Formula, System, Method, Result
the third transition state in the aqueous cleavage of the Si-O bond of Si(NH2)(OH)2-OSiH3 (a cluster model of silicon oxynitride) by HF2⁻, "3 further explicit waters, etchant at 1 mol/L, associative path; at this point: Si-O breaks", ωB97M-V/SMD//B3LYP-D4, Wiberg bond order (WBO) of the silicon–oxygen bond to the leaving group 0.12; IAO charge on the central Si atom 1.93 e; IAO atomic charge on the departing O atom -1.03 e
second intermediate in the aqueous cleavage of the Si-O bond of Si(NH2)3-OSiH3 (a cluster model of silicon oxynitride) by H3PO4, "3 further explicit waters, etchant at 1 mol/L, associative path; at this point: adduct", ωB97M-V/SMD//B3LYP-D4, Wiberg bond order (WBO) of the silicon–oxygen bond to the leaving group 0.38; IAO charge on the central Si atom 1.76 e; IAO atomic charge on the departing O atom -0.85 e
second transition state in the aqueous cleavage of the Si-O bond of Si(CH3)3-OSi(OH)3 (a cluster model of a silylated oxide or low-k film) by acetic acid, "3 further explicit waters, etchant at 1 mol/L, associative path; at this point: Si-O breaks and H transfer", ωB97M-V/SMD//B3LYP-D4, Wiberg bond order (WBO) of the silicon–oxygen bond to the leaving group 0.30; IAO charge on the central Si atom 1.48 e; IAO atomic charge on the departing O atom -0.98 e
SiH2(OH)-OSiH3(aq), "reactant state, dash marks the bond to be attacked", ωB97M-V/SMD//B3LYP-D4, Wiberg bond order (WBO) of the silicon–oxygen bond to the leaving group 0.73; IAO charge on the central Si atom 1.41 e; IAO atomic charge on the departing O atom -1.02 e; highest occupied molecular orbital (HOMO) energy -10.910 eV; E(LUMO) (may correspond to a diffuse state) 0.917 eV
third transition state in the aqueous cleavage of the Si-O bond of SiF3-OH by OH⁻, "3 further explicit waters, etchant at 1 mol/L, associative path; at this point: 2 H transfers", ωB97M-V/SMD//B3LYP-D4, Wiberg bond order (WBO) of the silicon–oxygen bond to the leaving group 0.47; IAO charge on the central Si atom 1.93 e; IAO atomic charge on the departing O atom -0.80 e
the first transition state in the aqueous cleavage of the Si-O bond of Si(OH)3-OCH3 (a cluster model of deposited SiO2) by water, "3 further explicit waters, in pure water, associative path; at this point: Si-O forms", ωB97M-V/SMD//B3LYP-D4, Wiberg bond order (WBO) of the silicon–oxygen bond to the leaving group 0.66; IAO charge on the central Si atom 1.90 e; IAO atomic charge on the departing O atom -0.78 e; Si-O Wiberg bond order (forming bond) 0.24
second intermediate in the aqueous cleavage of the Si-O bond of Si(OSiH3)2F-OSiH3 (a cluster model of SiO2) by F⁻, "3 further explicit waters, etchant at 1 mol/L, associative path; at this point: adduct", ωB97M-V/SMD//B3LYP-D4, Wiberg bond order (WBO) of the silicon–oxygen bond to the leaving group 0.58; IAO charge on the central Si atom 1.89 e; IAO atomic charge on the departing O atom -1.02 e
first transition state in the aqueous cleavage of the Si-O bond of Si(OH)2-O in the ring Si(OH)2O(Si(OH)2O)3 (a cluster model of SiO2) by HF with H3O⁺, "3 further explicit waters, etchant at 1 mol/L, its parts already together, associative path; at this point: Si-F forms and H transfer", ωB97M-V/SMD//B3LYP-D4, Wiberg bond order (WBO) of the silicon–oxygen bond to the leaving group 0.69; IAO charge on the central Si atom 1.93 e; IAO atomic charge on the departing O atom -1.01 e; Si-F Wiberg bond order (forming bond) 0.23